Calculations on a neutral vacancy on the Sn sublattice in KSnP [P63mc] (24-atom cell) with r2SCAN meta-GGA yield a theoretical widest gap near the Fermi level of 0.617 eV and a theoretical gap between filled and empty levels of 0.000 eV.